compound; symmetry; method; linear dichroism of the O K edge [Mb]; depth of the O K edge's first peak under the conduction band by the Bethe-Salpeter equation [eV]
(OF2)(CF4); Cm; BSE on r2SCAN; 24.32; 9.2
triclinic Bi₄O₂F₁₀; No. 2; BSE on r2SCAN; 16.36; 3.8